Computed values

ordered Sc0.5Ga0.5N (space group P1)
functional: DD-r2SCANH
calculated band gap: 4.27 eV

CVZr (space group P21/m), on the lattice of NbVC
functional: r2SCAN+SOC
density of states within about 0.2 eV of the Fermi level: 0.724 states/eV per atom

ordered PbSe0.6Te0.4 (space group Immm), at 1 GPa
functional: GFN1-xTB (tight binding)
remark: without LO-TO splitting
highest zone-center phonon: 186 cm⁻¹

AuLaNiZn (space group R3m)
functional: HSE06
formation energy: -0.49 eV per atom

AgCdCuS4Sn (space group I-4)
functional: PBEsol
remark: without LO-TO splitting
highest zone-center phonon: 330 cm⁻¹

Cd2LaMg (space group R-3m), on the lattice of MgLaAg2
functional: r2SCAN
mean distance to the nearest neighbour: 2.990 Å
mean distance from the Cd site to its 10 nearest neighbours: 3.146 Å

InGa3P3Sb (space group P3m1), at 2 GPa
functional: PET-OMat-S (machine-learned potential)
remark: without LO-TO splitting
highest zone-center phonon: 363 cm⁻¹

BaI6Pb2 (space group R-3m)
functional: r2SCAN
calculated band gap: 2.61 eV